Computed values

Zr6MoSb2 (space group P-62m) | r²SCAN | N(EF) with SOC: 0.62 per eV per atom
YSc3C2Te2 (space group P3m1) | r²SCAN | N(EF) with SOC: 0.19 per eV per atom
Mg3Zn2Sn (space group P4/mmm) | r²SCAN | N(EF) with SOC: 0.36 per eV per atom
Au5GeBi2 (space group Cm) | r²SCAN | N(EF) with SOC: 0.33 per eV per atom
PdPt7Ge2Bi2 (space group I4/mmm) | r²SCAN | N(EF) with SOC: 0.55 per eV per atom
Au8ZnSn2 (space group C2/m) | r²SCAN | N(EF) with SOC: 0.29 per eV per atom
Ag14ZnSb (space group Amm2) | r²SCAN | N(EF) with SOC: 0.24 per eV per atom
ScZnSn2 (space group P4/mmm) | r²SCAN | N(EF) with SOC: 0.44 per eV per atom
PdPt3Cu2 (space group P-3m1) | r²SCAN | N(EF) with SOC: 0.81 per eV per atom
LaAuSi (space group I-4m2) | r²SCAN | N(EF) with SOC: 0.58 per eV per atom
Rh12Ir3Cu (space group P4/mmm) | r²SCAN | N(EF) with SOC: 1.16 per eV per atom | cohesive energy with SOC: 5.38 eV atom⁻¹
Ta4ZnB (space group P4/mcc) | r²SCAN | N(EF) with SOC: 0.50 per eV per atom | cohesive energy with SOC: 6.64 eV atom⁻¹
MgRuSn4 (space group I4/mcm) | r²SCAN | N(EF) with SOC: 0.22 per eV per atom
Sr2IrSn2 (space group C2/m) | r²SCAN | N(EF) with SOC: 0.55 per eV per atom
Ba2PdPtCu6 (space group R-3m) | r²SCAN | N(EF) with SOC: 0.08 per eV per atom
ScW2Mo8 (space group C2/m) | r²SCAN | N(EF) with SOC: 0.50 per eV per atom